Computed values

According to DFT-r2SCAN, Cd3 Hg1 I2 P2 (P2$_{1}$) has a magnetic moment per atom of 0.00 μB/atom.